Calculated properties

When the Cd<sub>Tl</sub> defect in RbTlI<sub>2</sub> (R3m) (1 in 7) is calculated with LDA, the net spin magnetization integrated over the cell is 1 μ_B and the maximum local spin moment is 0.515 μ_B. We ran MVS on a neutral Se vacancy (next to 3 Zr) in LiZrMn2Se6 (P-3m1) (30-atom cell) (remark: doubtful) and found that its net spin magnetization integrated over the cell is 21.97 μ_B. We ran HLE16 on the V<sub>In</sub><sup>0</sup> defect (site 2 of 2) in YSc<sub>4</sub>In<sub>3</sub>N<sub>8</sub> (P2/m) (32-atom cell) (remark: doubtful) and found that its net spin magnetization integrated over the cell is 3.001 μ_B. When the Zn<sub>Al</sub> defect in strontium thioaluminate (Cccm) (1 in 12) is calculated with PBEsol (remark: doubtful), the net spin magnetization integrated over the cell is 0.499 μ_B and the maximum local spin moment is 0.085 μ_B. We ran HSE06 on the In<sub>Sn</sub> defect (next to 3 Se and 3 Te) in Pb<sub>4</sub>Sn<sub>2</sub>SeTe<sub>5</sub> (P3m1) (1 in 6) (remark: doubtful) and found that its net spin magnetization integrated over the cell is 1 μ_B. We ran r²SCAN+D3(BJ) on the v<sub>Al</sub><sup>0</sup> defect (site 2 of 2) in VAl<sub>4</sub>O<sub>7</sub> (Cmcm) (48-atom cell) and found that its net spin magnetization integrated over the cell is 9 μ_B and its maximum local spin moment is 2.381 μ_B. We ran WC on the Au<sub>Ge</sub> defect in indium germanate (Fd-3m) (1 in 8) and found that its net spin magnetization integrated over the cell is 1 μ_B and its maximum local spin moment is 0.333 μ_B. We ran r2SCAN on the As<sub>Se</sub> defect (3-fold site) in RbTlCdSe<sub>2</sub> (C2/m) (1 in 12) and found that its net spin magnetization integrated over the cell is 1 μ_B and its maximum local spin moment is 0.362 μ_B. When the Ni<sub>Al</sub> defect in 3R-cuprous aluminate (1 in 7) is calculated with r²SCAN-L, the net spin magnetization integrated over the cell is 1 μ_B and the maximum local spin moment is 1.295 μ_B. When Pt substituting for Mn in Ca2MnSbO6 (P21/m) (1 in 4) is calculated with r2SCAN (remark: not the ground state), the net spin magnetization integrated over the cell is 13 μ_B and the maximum local spin moment is 3.778 μ_B. We ran HSE06 on the Pd<sub>Mo</sub> defect in wolframite-type nickel molybdate (P2/c) (1 in 4) and found that its net spin magnetization integrated over the cell is 6 μ_B and its maximum local spin moment is 1.629 μ_B. When the Au<sub>Mg</sub> defect in post-perovskite magnesium metagermanate (Cmcm) (1 in 6) is calculated with PBEsol, the net spin magnetization integrated over the cell is 1 μ_B and the maximum local spin moment is 0.489 μ_B. We ran SOGGA on Ca substituting for Sc in ScInGe2O7 (C2) (1 in 4) and found that its net spin magnetization integrated over the cell is 0.999 μ_B and its maximum local spin moment is 0.155 μ_B. When P substituting for S in Y2S2Se (Immm) (1 in 14) is calculated with PBEsol, the net spin magnetization integrated over the cell is 1 μ_B and the maximum local spin moment is 0.418 μ_B. We ran HSE06+D3(BJ) on Ge substituting for In (site 3 of 3) in In3GaSe4 (Cm) (1 in 12) (remark: doubtful) and found that its net spin magnetization integrated over the cell is 0.000 μ_B and its maximum local spin moment is 0.000 μ_B. When the S<sub>Cl</sub> defect in Fr<sub>2</sub>SiCl<sub>6</sub> (Fm-3m) (1 in 24) is calculated with HSE06, the net spin magnetization integrated over the cell is 1 μ_B and the maximum local spin moment is 0.554 μ_B.